Crystal  Symmetry  System  Functional  Remark  Defect formation energy [eV]
AlGa4In3As8  Pm, monoclinic  neutral Al-on-Ga antisite (site 4 of 4), 32-atom supercell, referenced to the pure elements  TPSS  doubtful: it includes the strain energy of another functional's geometry  -0.30
ordered Mg0.5Zn0.5O  P3m1, trigonal  neutral Mg-on-Zn antisite, 36-atom supercell, referenced to the pure elements  DFT-PBE  doubtful: it includes the strain energy of another functional's geometry  -2.40
AlMg2B6  P6/mmm, hexagonal  neutral B monovacancy (site 1 of 2), 36-atom supercell, referenced to the pure elements  DFT (r2SCAN)  doubtful: it includes the strain energy of another functional's geometry  2.71
wurtzite cadmium(II) telluride  P63mc, hexagonal  neutral Cd interstitial, in the cadmium-rich limit, using a cell of 36 atoms  r2SCAN+D4  doubtful: it includes the strain energy of another functional's geometry  1.53
Ti3MoSi2C6  C2  neutral C vacancy (site 1 of 3), 36-atom cell, from the pure elements  DFT (LDA)  doubtful: it includes the strain energy of another functional's geometry  1.30
Os2CsO6  I41/amd, tetragonal  neutral Os interstitial, 36-atom supercell, referenced to the pure elements  MACE-MPA-0 (machine-learned potential)  doubtful  3.76
ordered HgS0.5Se0.5  P3m1, trigonal  neutral O at an interstitial site, 36-atom supercell, referenced to the pure elements  DFT-PBE  -  -0.20
Pt2SrBaSb6  C2, monoclinic  neutral Pt monovacancy (site 2 of 2), 30-atom supercell, referenced to the pure elements  DFT-PBE  -  0.88
Ca3AsCl3  Pm-3m  neutral Cl interstitial, 28-atom cell, from the pure elements  r2SCAN+D3(BJ)  doubtful: it includes the strain energy of another functional's geometry  -0.64
zinc-blende gallium monophosphide  F-43m, cubic  neutral P interstitial, in the gallium-rich limit, using a cell of 32 atoms  DFT-PBE  -  4.75
ordered Bi2Se1.5Te1.5  Pm, monoclinic  neutral Bi monovacancy (site 3 of 8), 40-atom supercell, referenced to the pure elements  PBE+D3(BJ)  -  2.70
ordered Sb2Se0.5Te2.5  P1, triclinic  neutral Te-on-Sb antisite (site 3 of 4), 30-atom supercell, referenced to the pure elements  DFT-PBE  -  0.95
CuPt-type GaAs0.5Sb0.5  -  neutral As-on-Sb antisite, 28-atom supercell, referenced to the pure elements  DFT (r2SCAN)  doubtful: it includes the strain energy of another functional's geometry  -0.54
galena (PbS)  Fm-3m  neutral H interstitial, 32-atom cell, Pb-rich  DFT (LDA)  doubtful: it includes the strain energy of another functional's geometry  0.84
AuBeSb  Cmc21  neutral Au vacancy, 24-atom cell, from the pure elements  MACE-MPA-0 (machine-learned potential)  -  0.35
BaHfS3 (barium hafnium sulfide)  I4/mcm, tetragonal  neutral Hf monovacancy, 30-atom supercell, referenced to the pure elements  DFT (r2SCAN)  -  9.59